{"compound": "K6O(SO4)2", "space_group": "Fm-3m", "method": "DFT-HSE06", "formation energy from the elements [eV/atom]": -1.77}
{"compound": "Zn2FeAl3O8", "space_group": "R-3m", "method": "r²SCAN+U", "shear modulus μ [GPa]": 101, "Young's modulus [GPa]": 259}
{"compound": "Cs3AgCu2Te2S(010)", "space_group": "Cmcm", "method": "DFT-r2SCAN", "valence band maximum below the vacuum level [eV]": 3.43}
{"compound": "Be2GaSi2N5", "space_group": "Cc", "method": "DFT-r2SCAN", "magnetic moment per atom [Bohr magnetons per atom]": 0.00}
{"compound": "cubic perovskite CsCaF3", "method": "DFT-r2SCAN", "formation energy from the elements [eV/atom]": -3.74}
{"compound": "Li2CdSiTe2S2", "space_group": "C2", "method": "DFT-r2SCAN", "ρ_calc [g/cm³]": 3.93, "signed distance to the hull of all other phases (positive above) [meV atom⁻¹]": 55, "cohesive energy [eV/atom]": 3.28}
{"compound": "Zr2MnZn", "space_group": "Fm-3m", "method": "DFT-r2SCAN", "maximum on-site magnetic moment [μB]": 3.61, "volume magnetization μ_0M [T]": 0.32, "abs(P(E_F)) [%]": 47, "energy advantage of parallel spin alignment over the best alternative arrangement [meV per magnetic atom]": 114}
{"compound": "Ti9Ta11Sn2Ge6C16", "space_group": "R-3m", "method": "DFT-PBEsol", "shear modulus μ [GPa]": 120, "Young's modulus [GPa]": 301}